Simulation summary

Q: What does DFT (r2SCAN) give for a free-standing [100] nanowire (d = 0.47 nm) of Cu3Al (Pmmn) (6 atoms per axial period (Al2Cu4), setting with b longer than a) (remark: not checked against measurements)?
A: The excess energy over the bulk crystal (0 K, surplus atoms referred to Al metal) is 1.157 eV/atom and the excess energy per nominal surface area (0 K, surplus atoms referred to Al metal) is 1.80 J/m².

Task: estimate the optB88-vdW//rev-vdW-DF2 result for Si3H8 adsorbed on the PF3-precovered (2.6 nm⁻²), Ni/Si-terminated NiSi(111) surface (A = 1.16 nm²) (remark: the same calculation in rev-vdW-DF2 missed its lab check on clean surfaces; an adsorbed state may be short-lived).
Answer: adsorption energy (negative if bound) -0.65 eV and change in adsorption energy from the clean surface (positive if weaker) 0.02 eV

Task: estimate the rev-vdW-DF2 result for the reaction Ru(acac)2* → Ru(acac)* + acac* on Al/Ru-terminated RuAl(110) (acac: acetylacetonate) (remark: this method puts whole depositions too far uphill).
Answer: reaction energy (each species adsorbed separately) -0.31 eV

Task: estimate the optB88-vdW//rev-vdW-DF2 result for CHCCHC adsorbed on Al/Cu-terminated θ-CuAl2(101) (remark: the same calculation in rev-vdW-DF2 missed its lab check).
Answer: formation energy (against CH4(g) and H2(g)) 6.34 eV

Q: What does rev-vdW-DF2 give for the reaction of adsorbed NH3 with adsorbed fluorine to form adsorbed NH2 and adsorbed HF on Si/Ti-terminated C54-TiSi2(131), with cell axes ordered a < b < c (remark: not checked against measurements)?
A: The reaction energy (each species adsorbed separately) is 1.53 eV.

Task: estimate the RPBE on r2SCAN geometries result for a rhodium-on-niobium substitution (Rh_Nb) in NbAl3 (I4/mmm) (chemical-potential range limited by precipitation of the pure elements or by vacancies forming spontaneously, without other compounds as competing phases) (remark: not checked against measurements).
Answer: solution energy (Nb-rich, Rh from bulk Rh) 0.08 eV and solution energy (Al-rich, Rh from bulk Rh) -1.60 eV

Q: What does (RPA+rSE)@PBEsol//r2SCAN+rVV10 give for the reaction HF(g) → HF(surface, split or whole) on reconstruction of the clean β-phase Si3N4 (0001) face, after HF adsorption (6.0 molecules nm⁻²) (cell area 1.50 nm²) (remark: not checked against measurements; a rebuilt layer, which a real surface needn't reach; its edge-sharing tetrahedra may be unusually reactive)?
A: The mean reaction energy (from zero up to this coverage) is -4.02 eV.

Task: estimate the harmonic transition-state theory on optB88-vdW//rev-vdW-DF2 result for the reaction NiCl* → Ni* + Cl* on Ni-terminated δ-Ni2Si(100) (axes b < a < c) precovered with 15.3 Si per nm² (A = 1.05 nm²) (remark: the same calculation in rev-vdW-DF2 missed its lab check on clean surfaces' barriers; the barrier may be far too high, as the path may not begin at the reactant's lowest pose).
Answer: log10 of the backward rate constant in s⁻¹ (300 °C, per site at unit coverages) 5.5

Task: estimate the rev-vdW-DF2 result for MoSSe (S-Mo-Se upward) atop MoSSe (Se-Mo-S upward) in the stacking halfway from AbA BcB to AbA CaC (vertical pressure Pz = 1 GPa, site labels in bottom-up order, uppercase anions) (remark: not checked against measurements; sensitive to the choice of valence shells).
Answer: energy (enthalpy) relative to AbA BcB stacking 24.11 meV per unit cell and interlayer spacing between the facing atomic planes 2.977 Å

Q: What does RPBE//r2SCAN+rVV10 give for the etch step *Ti + *NH2 + HF(g) → *Ti-F + NH3(g) (HF turning NH2 into NH3; once the site has reacted with 2 HF) on bare TiN(100) surface (cell area 1.16 nm²) (remark: not checked against measurements; other bonds change too)?
A: The reaction energy (from the separated reactants to the separated products, at the best site found) is -0.72 eV.

Q: What does rev-vdW-DF2 give for the band of the Si-O stretch of OH bonded to Si (mixed with the bend of OH bonded to Si; motion of the slab's own bonds; 8 modes per cell) at the reacting site before the step In-O-H* + HfCl4 → In-O-HfCl3* + HCl (earlier: InMe3 binds at O-H and loses Me as CH4, then H2O replaces the grafted group's Me with OH, releasing CH4 (twice)) on low-cristobalite SiO2(101) (single-silanol coverage: 4.9 nm⁻²) (simulation cell of 1.6 nm²) (remark: such values missed their lab check in r2SCAN+rVV10)?
A: The harmonic wavenumber (intensity-weighted mean) is 917 cm-1.

Q: What does RPBE at r2SCAN's lattice give for the complex formed by a sulfur-on-nitrogen substitution and a silicon-on-boron substitution (S_N–Si_B) in BN (F-43m) (charge state 0, Cs symmetry) (remark: may depend on the cell's size and k-points)?
A: The bond length Si-N (the shortest at the defect) is 1.655 Å.

Task: estimate the DFT (r2SCAN) result for the complex formed by a tungsten-on-hafnium substitution and interstitial hydrogen (W_Hf–H_i) in m-HfO2 (N↑ − N↓ equivalent to 0 μB at q = +3 and 1 μB at q = +2) (remark: the pair isn't bound at some charges; the host also self-traps holes; such barriers missed their lab check, and real ones can be far lower).
Answer: classical capture barrier from the configuration-coordinate curves (hole capture at charge +2) 0.48 eV and Marcus capture barrier (hole capture at charge +2) 0.42 eV

Task: estimate the hybrid DFT (HSE06) result for Ca on Ga's site next to Si on Ga's site in beta-Ga2O3 (C2/m) (charge +1, spin 1/2, on the Ga site with 4 O at a mean 1.84 Å and the Ga site with 6 O at a mean 2.00 Å, about C1 symmetry, nucleus: O with 3 Ga at 1.86 to 1.97 Å, 2.71 Å from the atom with the most spin).
Answer: isotropic ¹⁷O hyperfine coupling a -10.9 MHz, axial ¹⁷O hyperfine coupling b (A∥ = a + 2b) -9.04 MHz, quadrupole coupling eQVzz/h of ¹⁷O 6.87 MHz, field-gradient asymmetry η 0.03, net spin on the atom (in its Voronoi cell) 0.049 electrons and net s spin on the atom (in its PAW sphere) 0.002 electrons

Task: estimate the hybrid DFT (HSE06) result for the complex formed by a carbon-on-oxygen substitution and a gallium-on-zirconium substitution (C_O–Ga_Zr) in baddeleyite (ZrO2) (charge 0, spin 1/2, on the O site with 3 Zr at a mean 2.09 Å, about C1 symmetry, nucleus: Zr with 7 O at 2.04 to 2.35 Å, 3.32 Å from the atom with the most spin) (remark: this charge is never the stable one; the isotropic part lacks core polarization).
Answer: axial ⁹¹Zr hyperfine coupling b (A∥ = a + 2b) -1.58 MHz

Q: What does rev-vdW-DF2 give for CH2CHNH2* → CHCHNH2* + H* on Co/Si-terminated CoSi2(110)?
A: The C-H distance in the transition state (breaking bond) is 1.68 Å, the magnitude of the transition state's imaginary frequency (rigid slab) is 769 cm-1, the net Bader charge on the adsorbate in the transition state is -1.45 e and the zero-point correction to the forward barrier is -0.15 eV.